DFT results

With transition-state theory on r²SCAN+rVV10 (no better than guessing on published processes), we obtain for the initial uptake of bis(ethylcyclopentadienyl)ruthenium after the inhibitor pyridine (100 Pa; a layer with a one-molecule gap in each cell wherever it stays) on bare Cu(111) versus methylated amorphous SiO2 (a model of SiOCH), with 2.8 Si-CH3 and 1.4 OH per nm² (precursor at 10 Pa) (remark: this method missed its lab check on sticking probabilities; first steps on ideal surfaces, not a film's selectivity; one patch of a glass that a learned potential made; the slab may have a lower form; this approach missed its lab check on selectivity; uptake on Cu(111) is rough; uptake on SiOCH may be too high) a decadic logarithm of the uptake rate ratio r(Cu(111))/r(SiOCH) at 250 °C of 4.2 and a decadic logarithm of the uptake rate ratio r(Cu(111))/r(SiOCH) at 350 °C of 12.6.